Computed values

- ordered Ta₀.₂₅Nb₀.₇₅P (P2₁/m, #11), at 3 GPa: PET-OMat-S (machine-learned potential) V/N 16.4 Å³ per atom
- ordered Cd₀.₈Hg₀.₂Se (I4̄, #82): MACE-MPA-0 (machine-learned potential) V/N 30.5 Å³ per atom
- ordered Ta₀.₅Nb₀.₅Te₂ (R3m, #160): r²SCAN+D3(BJ) V/N 26.8 Å³ per atom
- GaVZn (P6₃/mmc, #194), at 6 GPa: PBEsol+D3(BJ)-ATM V/N 12.9 Å³ per atom